Ti2VReS8 (Imm2) by rVV10 → density of states within about 0.4 eV of the Fermi level 0.319 states/eV per atom, shear modulus (Hill average) 25.39 GPa, Young's modulus (Hill average) 65.45 GPa, Poisson's ratio (Hill average) 0.289
NbMoIr2Co4 (Amm2) by AM05 → net magnetic moment 0.1 μB/atom
C12H14N4O6Zn (P-1), at 0.5 GPa by HSE06+D3(BJ) → theoretical band gap 4.0 eV
A15 V3Au (Pm-3n) by r2SCAN → lattice constant a 4.845 Å, density 10.22 g/cm³, mean distance to the nearest neighbour 2.494 Å, shortest distance from V to its first shell of neighbours 2.422 Å, longest distance from V to its first shell of neighbours 2.967 Å; vs measured: a = 4.883 Å (A15)
Rh2AgGe (Pm-3m) by SCAN+rVV10 (remark: doubtful: it includes the strain energy of another functional's geometry) → formation energy -0.2 eV/atom
Zr4CN (Cmmm) by r2SCAN → theoretical band gap 0.0 eV
AuCdSb (P2_13) by PET-MAD-S 1.6 (machine-learned potential) → volume 25 Å³/atom
BaPbTa2O6 (P4/mmm), under biaxial strain of +2% in the (001) plane by PBEsol → theoretical band gap 0.0 eV
NbW3C4 (Fmm2) by r2SCAN → lattice constant a 5.699 Å, lattice constant b 5.890 Å, lattice constant c 10.18 Å, density 13.46 g/cm³, mean distance to the nearest neighbour 2.188 Å
ordered K0.5Rb2.5AgBr2 (C2/m) by HSE06 → theoretical band gap 2.3 eV
Sr2CdH6 (P-3m1), on the lattice of Sr2MgH6 by SevenNet-0 (machine-learned potential) → shear modulus (Hill average) 22.18 GPa, Young's modulus (Hill average) 57.54 GPa, elastic constant C11 72.53 GPa, elastic constant C12 34.50 GPa, elastic constant C13 33.81 GPa, elastic constant C33 76.10 GPa
GaAl2P3 (Cc), ε_[100] = +1%, uniaxial by EV93 → hole mass (harmonic mean over directions) 0.356 m_e